Calculated properties

With DFT (LDA), we obtain for a neutral O interstitial in BAl3P2As2 (space group P3m1) (32-atom cell, from the pure elements) (remark: doubtful: it includes the strain energy of another functional's geometry) an E_f of -3.24 eV.
Calculations on neutral F in an interstitial position in orthorhombic Be1 Cd3 S2 Se2 (space group Cmm2) (32-atom cell, from the pure elements) with r2SCAN+D3(BJ)-ATM yield an E_f of -1.95 eV.